{"formula": "SnSi2O6(001) surface", "sg": "No. 15", "case": "film 5.1 angstroms in thickness", "xc": "GGA-PBE", "electron affinity [eV]": 5.03}